Task: estimate the ωB97M-V/SMD//B3LYP-D4 with 12 explicit outer waters result for aqueous-phase [TaF6]− (singlet state, octahedral geometry).
Answer: total intrinsic atomic orbital charge on the outer waters -0.15 e

Q: What does HISS give for a single F-for-O substitution in an amorphous oxide with cation composition In:Ga:Zn = 10:1:1 (Fermi level at the conduction-band minimum, relative to ½F2 and ½O2) (remark: a learned potential made the glass; not checked against measurements; some sites trap no further electrons)?
A: The standard deviation over sites of the formation energy (charge +1) is 0.30 eV.

Q: What does DFT (r2SCAN) give for SiO2 (space group #152) (α-quartz structure, uniaxial tension along [2-1-10], all other stress components relaxed) (remark: past the peak, where the crystal may have given way; past the first instability in r2SCAN)?
A: The transverse strain (along [01-10], at 36.9% tensile strain) is -3.8 %.

Q: What does ωB97M-V/SMD//B3LYP-D4 give for the aqueous cleavage of the Al-O bond of Al(OH)2(H2O)-OSi(OH)3 (a cluster model of a silicate of Al) by two HF (explicit solvation by 3 extra waters, 1 molar etchant in preassociated form, bond from metal to entering group formed first) (remark: this method missed its lab check; the metal has fewer neighbors than in many solids, so may react far more easily than its film; the metal may hold too few waters; ωB97M-V's barriers on metals are below measured ones; forms with a further bridge, which can be much lower, were left out)?
A: The gas-phase electronic part of the Gibbs energy barrier at 25 °C is 71.3 kJ/mol, the continuum solvation part of the Gibbs energy barrier at 25 °C is -12.2 kJ/mol, the zero-point part of the Gibbs energy barrier at 25 °C is -16.3 kJ/mol, the thermal enthalpy part of the Gibbs energy barrier at 25 °C is -2.4 kJ/mol and the entropic (-TΔS) part of the Gibbs energy barrier at 25 °C is 4.0 kJ/mol.